First-principles data

Q: What does harmonic transition-state theory on optB88-vdW//rev-vdW-DF2 give for the reaction cyclo[CCCHCHCCCHCH]* → CHCHCCCHCHCC* on Al/Ir-terminated IrAl(110) (remark: the same calculation in rev-vdW-DF2 missed its lab check on barriers)?
A: The log10 k$_f$(200 °C) in s⁻¹ is -5.1, the log10 k$_f$(300 °C) in s⁻¹ is -1.8, the log10 k$_f$(400 °C) in s⁻¹ is 0.6 and the common logarithm of the rate constant of the back reaction in s⁻¹ at 300 °C is -2.5.

Q: What does PBEsol on rescaled r2SCAN geometries give for the Mn-Mn pair (Mn on Al's site) in Al [Fm-3m] (108-site supercell, 2.86 Å apart, on lattice sites 2.82 Å apart, sharing 4 host neighbours, parallel moments) (remark: the same calculation in r2SCAN missed its lab check on indium's pairs in Cu and Ag; takes r2SCAN's k-mesh correction, which is too large for this functional; may not be converged with the k-mesh)?
A: The E$_{bind}$ (> 0 attractive, < 0 repulsive) is -0.029 eV.

Task: estimate the binary-encounter-Bethe (BEB) theory on Hartree-Fock orbitals with an ωB97M-V threshold result for gaseous Mo(CO)5(PMe3) (name: pentacarbonyl(trimethylphosphine)molybdenum) (remark: not checked against measurements; Hartree-Fock's electronic state may differ from DFT's).
Answer: electron-impact total ionization cross section (TICS) at 50 eV 27.1 Å², electron-impact total ionization cross section (TICS) at 70 eV 29.5 Å², electron-impact total ionization cross section (TICS) at 100 eV 29.4 Å², electron-impact total ionization cross section (TICS) at 200 eV 24.2 Å², electron-impact total ionization cross section (TICS) at 500 eV 14.7 Å² and electron-impact total ionization cross section (TICS) at 1000 eV 9.01 Å²

Q: What does HSE06-D3(BJ)//r2SCAN+rVV10 give for the etch step HF(g) → F (on 1 Zn) + H (on 1 O) (HF splitting its H-F bond, starting over Zn and O) on pristine (10$\bar{1}$0) facet of hexagonal wurtzite ZnO (1.34 nm² slab model) (remark: not checked against measurements)?
A: The reaction energy from separated reactants to product is -1.47 eV.